Computed values

WNbS2Se2 [P-6m2] (under biaxial strain of +3% in the (0001) plane) was studied in rVV10, where its density of states within about 0.2 eV of the Fermi energy equals 0.462 states/eV per atom.
Within GFN1-xTB (tight binding), titanium(II) sulfide [P-6m2] (ε_[0001] = +2%, uniaxial) is found to have a density of states within about 0.2 eV of the Fermi energy of 1.936 states/eV per atom, a mean Fermi velocity ⟨vF⟩ of 0.640 10⁵ m/s, an E(ε) − E(0) of 1.914 meV atom⁻¹ and a uniaxial stress σ (positive in tension) of 2.554 GPa.